At the r2SCAN meta-GGA level, La21Mn8Sn7C12 [Fm-3m] shows a real part of the relative permittivity at 633 nm of 3.4 and an imaginary permittivity ε″ at 633 nm of 15. According to r2SCAN meta-GGA, Pd2Ag5Au5 [C2/m] has a real part of the relative permittivity at 633 nm of -11 and an imaginary permittivity ε″ at 633 nm of 10. At the r2SCAN meta-GGA level, ThAg5 [F-43m] shows a real part of the relative permittivity at 633 nm of -7.9 and an imaginary permittivity ε″ at 633 nm of 17. According to r2SCAN meta-GGA, ordered Mg0.5Zn0.5Pt [Cmmm] has a real part of the relative permittivity at 633 nm of -7.5 and an imaginary permittivity ε″ at 633 nm of 16. According to r2SCAN meta-GGA, Mg6AgIn2 [P-62m] has a real part of the relative permittivity at 633 nm of -28 and an imaginary permittivity ε″ at 633 nm of 24. At the r2SCAN meta-GGA level, NiCu [Cmmm] shows a real part of the relative permittivity at 633 nm of -11 and an imaginary permittivity ε″ at 633 nm of 19. According to r2SCAN meta-GGA, Y3Mg3RhIrCu [P-6] has a real part of the relative permittivity at 633 nm of -4.5 and an imaginary permittivity ε″ at 633 nm of 19. According to r2SCAN meta-GGA, Sc4RhPdCu2 [R-3m] has a real part of the relative permittivity at 633 nm of -3.4 and an imaginary permittivity ε″ at 633 nm of 6.4. At the r2SCAN meta-GGA level, Pd2CuSn [Pmmn] shows a real part of the relative permittivity at 633 nm of -4.1 and an imaginary permittivity ε″ at 633 nm of 8.4. According to r2SCAN+rVV10, CeSb (cerium monoantimonide) [Fm-3m] has a real part of the relative permittivity at 633 nm of 9.2 and an imaginary permittivity ε″ at 633 nm of 11. At the r2SCAN meta-GGA level, Rh3PdB2 [Pm] shows a real part of the relative permittivity at 633 nm of -4.0 and an imaginary permittivity ε″ at 633 nm of 18. According to r2SCAN meta-GGA, MgCo2Al [P4/mmm] has a real part of the relative permittivity at 633 nm of -2.2 and an imaginary permittivity ε″ at 633 nm of 25.